Computed values

crystal	symmetry	system	method	remark	result
KCNSe	P21/c	(010) facet, film 11.2 angstroms in thickness	BEEF-vdW	-	ionization potential 5.6 eV
Al6AsP5	Cm	S substituting for P (site 2 of 3), 1 in 15	r²SCAN	doubtful	substitutional energy 0.3 eV
ordered Ga1.5Al0.5NP	Amm2	substitutional lead impurity at the aluminum site (PbAl), 1/4 substitution	SCAN+rVV10	doubtful: it includes the strain energy of another functional's geometry	substitutional energy 3.7 eV
ordered GeS0.5Se0.5	Pmc21	freestanding sheet, N = 3 layers	SCAN	-	directional harmonic mean hole mass ⟨1/mh*⟩⁻¹ 0.435 m_e